DFT results

Ba2Au3Si (Pmm2), neutral Ba vacancy (next to 8 Au and 4 Si), 24-atom cell, from the pure elements
functional: HSE06
remark: doubtful: it includes the strain energy of another functional's geometry
energy of formation: 3.18 eV

CrPt6Ga (P4/mmm), neutral Cr-on-Ga antisite, 32-atom cell, from the pure elements
functional: PET-OMat-S (machine-learned potential)
energy of formation: 0.67 eV

Ti2Ir6B (Fm-3m), neutral Ir vacancy, 36-atom cell, from the pure elements
functional: LDA
remark: doubtful: it includes the strain energy of another functional's geometry
energy of formation: 2.51 eV

KNaTeBr6 (P312), neutral interstitial K, 27-atom cell, from the pure elements
functional: r2SCAN
energy of formation: -2.04 eV

Co9B2Si4 (I-42m), neutral Co vacancy (12-fold site), 30-atom cell, from the pure elements
functional: r²SCAN+rVV10
remark: doubtful: it includes the strain energy of another functional's geometry
energy of formation: 1.62 eV

Ti6GaSi (P-6m2), neutral Ti vacancy (site 2 of 2), 24-atom cell, from the pure elements
functional: PBEsol
energy of formation: 1.80 eV

SnGe3Si (Cm), neutral Si vacancy (site 2 of 2), 30-atom cell, from the pure elements
functional: r²SCAN+SOC
remark: doubtful: it includes the strain energy of another functional's geometry
energy of formation: 2.74 eV

Nb4SiC2 (Cmcm), neutral Nb vacancy (16-fold site), 42-atom cell, from the pure elements
functional: mBEEF
remark: doubtful: it includes the strain energy of another functional's geometry
energy of formation: 3.07 eV

Au3Ag2In (P-6m2), neutral In vacancy, 24-atom cell, from the pure elements
functional: HSE06
remark: doubtful: it includes the strain energy of another functional's geometry
energy of formation: -0.14 eV

MnPd5 (Amm2), neutral antisite Mn on the Pd sublattice (site 3 of 3), 36-atom cell, Pd-rich
functional: SevenNet-0 (machine-learned potential)
energy of formation: 0.66 eV

TaSn2S4Se2 (P-3m1), neutral Ta vacancy, 36-atom cell, from the pure elements
functional: PET-OMat-S (machine-learned potential)
remark: doubtful: it includes the strain energy of another functional's geometry
energy of formation: 3.41 eV

La2Au3AgAl4 (P-4m2), neutral Au vacancy (5-fold site), 30-atom cell, from the pure elements
functional: PBEsol
energy of formation: 2.81 eV